Task: estimate the r²SCAN result for rhombohedral Hf2PdN (space group R-3m).
Answer: resistivity from phonons at 300 K (in the basal plane) 28.99 μΩ cm, resistivity from phonons at 300 K (along c) 70.02 μΩ cm, electron-phonon coupling constant λ 0.607 and electrons' mean free path at 300 K 3.631 nm

Task: estimate the r²SCAN result for rhombohedral ScSnSbTe4 (space group R3m) (uniaxial ε_[0001] = +2%, ε⊥ = 0).
Answer: computed smallest direct gap 0.585 eV

Q: What does PBEsol give for SrTiO3 (space group R-3)?
A: The computed band gap is 3.72 eV.
When SrTiO3 (perovskite, Pm-3m) is measured, the band gap is 3.3 eV.

Q: What does r²SCAN give for Pd6In3Tl2Ga (space group Cmmm)?
A: The computed band gap is 0.00 eV.

Q: What does PBEsol give for rhombohedral CuInAl3GaSe8 (space group R3m)?
A: The shear modulus (Hill average) is 28.17 GPa, the Young's modulus (Hill average) is 74.79 GPa, the elastic constant C11 is 123.8 GPa, the elastic constant C12 is 51.60 GPa, the elastic constant C13 is 41.47 GPa and the elastic constant C33 is 134.3 GPa.

Q: What does WC give for orthorhombic Ga2AlN2P (space group Imm2)?
A: The shear modulus (Hill average) is 76.87 GPa, the Young's modulus (Hill average) is 194.0 GPa, the Poisson's ratio (Hill average) is 0.262, the Vickers hardness (empirical estimate) is 11.61 GPa, the longitudinal speed of sound in a polycrystal is 7.288 km/s and the transverse speed of sound in a polycrystal is 4.141 km/s.

Task: estimate the BEEF-vdW result for hexagonal Hf2In (space group P63/mmc).
Answer: volume 21.9 Å³ per atom

Task: estimate the PBEsol result for tetragonal Ag3CuCl4 (space group I-42m) ((100) plane strained biaxially by +1.2%) (remark: without LO-TO splitting).
Answer: highest zone-center phonon frequency 241 cm⁻¹

Task: estimate the PBEsol+SOC result for hexagonal LaTeF (space group P63/mmc).
Answer: hole mass (harmonic mean over directions) 0.320 m_e

Task: estimate the PET-MAD-S 1.6 (machine-learned potential) result for tetragonal MgScAu2 (space group P4/mmm) (remark: without LO-TO splitting).
Answer: highest zone-center phonon frequency 260 cm⁻¹

Task: estimate the mBEEF result for orthorhombic Ga3Al2P3Sb2 (space group Imm2) ((001) plane strained biaxially by -1%).
Answer: computed band gap 0.68 eV

Task: estimate the HSE06 result for cubic LiMgCuSn (space group F-43m).
Answer: lowest optical phonon at the zone centre (negative if imaginary) 126.6 cm⁻¹

Q: What does HSE06 give for orthorhombic PdSn (space group Pnma)?
A: The formation energy is -0.67 eV per atom.

Task: estimate the WC result for LiNbO3-type MgTiO3 (uniaxial [0001] strain of -1.5%).
Answer: computed band gap 3.40 eV
When unstrained MgTiO3 (R-3) is measured, the band gap is 3.7 eV (298 K).

Q: What does PBEsol+D3(BJ) give for cubic NaBaBi (space group F-43m)?
A: The shear modulus (Hill average) is 9.15 GPa, the Young's modulus (Hill average) is 24.39 GPa, the elastic constant C11 is 40.13 GPa, the elastic constant C12 is 16.44 GPa and the elastic constant C44 is 7.69 GPa.

Task: estimate the PBEsol result for tetragonal ScRuZn2 (space group I4/mmm).
Answer: bulk modulus 140 GPa